Task: estimate the HSE06 result for monoclinic Zn₁₅IrO₁₂S₄ (space group Cm).
Answer: calculated electronic band gap 1.79 eV

Q: What does HSE06 give for tetragonal scandium titanium nitride Sc₄TiN₄ (space group I4/m)?
A: The calculated electronic band gap is 0.00 eV.

Q: What does HSE06 give for tetragonal yttrium tantalum nitride Y₄TaN₅ (space group I4)?
A: The calculated electronic band gap is 0.00 eV.

Task: estimate the r²SCAN+rVV10 result for In2TiO5 (space group Pnma).
Answer: calculated electronic band gap 2.75 eV

Task: estimate the HSE06 result for trigonal Ho₂O₂Se (space group P3̄m1) (remark: 4f levels left out).
Answer: calculated electronic band gap 3.15 eV

Q: What does r2SCAN give for monoclinic lead titanium oxide Pb₃TiO₅ (space group P2₁/m)?
A: The calculated electronic band gap is 2.31 eV.

Task: estimate the HSE06 result for alpha-HC(NH₂)₂SnI₃ (space group Amm2).
Answer: calculated electronic band gap 0.80 eV

Task: estimate the HSE06 result for monoclinic Bi₂Te₂O₇ (space group C2/m).
Answer: calculated electronic band gap 3.65 eV

Task: estimate the an optimally tuned hybrid with spin-orbit coupling result for wurtzite-stannite Cu2CdGeS4 (space group Pmn21).
Answer: calculated electronic band gap 1.87 eV
In the lab, it shows a band gap of 2.0 eV (wurtz-stannite, 300 K, average or recommended value).

Q: What does r2SCAN give for hexagonal intermetallic Ti₅Ga₄ (space group P6₃/mcm)?
A: The calculated electronic band gap is 0.00 eV.

Q: What does G0W0 with spin-orbit coupling give for tetragonal ordered PtSe₀.₅S₀.₅ (space group P4̄m2)?
A: The calculated electronic band gap is 1.10 eV.

Q: What does r²SCAN0 give for orthorhombic strontium yttrium zirconium oxide Sr₂₃YZr₄O₃₂ (space group Cmmm)?
A: The calculated electronic band gap is 0.00 eV.